Q: What does r2SCAN+rVV10 give for Rb$_5$O$_2$F in Cmcm?
A: The V$_{zz}$(O) is -0.69 ×10²¹ V/m², the O-site field-gradient asymmetry parameter is 0.58, the magnitude of the O quadrupole coupling constant is 0.427 MHz, the frequency of the uppermost O NQR line is 0.121 MHz, the V$_{zz}$(F) is 0.81 ×10²¹ V/m² and the F-site field-gradient asymmetry parameter is 0.84.